DFT results

1. rhombohedral Al7P3AsSb3 in R3m, No. 160: PET-MAD-S 1.6+D3(BJ) (machine-learned potential) wavenumber of the lowest-lying optical phonon at the Brillouin zone centre (negative if imaginary) 35.53 cm-1, lattice thermal conductivity at 300 K, averaged over x, y and z 21.89 W m⁻¹ K⁻¹, κ_L (⊥ c, 300 K) 26.99 W m⁻¹ K⁻¹, lattice contribution to the c-axis thermal conductivity at 300 K 11.70 W m⁻¹ K⁻¹, directionally averaged lattice thermal conductivity at 300 K without isotope scattering 22.10 W m⁻¹ K⁻¹